Calculated properties

orthorhombic RaSr₂RhO₅ (Immm) was studied in r²SCAN (remark: doubtful: the average over energy may be far from the value at the Fermi level itself, and can even change the other way), where its density of states within about 0.2 eV of the Fermi level equals 0.486 states/eV per atom.